Formula & Space group & Case & Functional & Remark & On-site force constant of Cr (softest direction) [eV/Å²] & On-site force constant of Cr (intermediate direction) [eV/Å²] & On-site force constant of Cr (stiffest direction) [eV/Å²] \\
\hline
zinc-blende GaAs & F-43m & Cr on Ga's site, neutral, 3 unpaired electrons & DFT (r2SCAN) & rough, as its electronic state depends on the k-points & 9.5 & 9.5 & 11.0 \\